First-principles data

Gd2YAg2Al (space group I4mm)
functional: r2SCAN
cell volume per atom: 24.1 Å³/atom

FeNi2Te4 (iron nickel telluride) (space group C2/m, monoclinic), +3% biaxial strain in the (001) plane
functional: r2SCAN+rVV10
cell volume per atom: 20.4 Å³/atom

ZnCa3N2O (space group P4/mmm, tetragonal)
functional: vdW-DF3-opt1
direction-averaged hole mass m_h (harmonic mean): 0.658 m_e

ZnBe3SeTe3 (space group Pm, monoclinic)
functional: HSE06
lowest zone-center optical phonon frequency (negative if imaginary): 58.14 cm^-1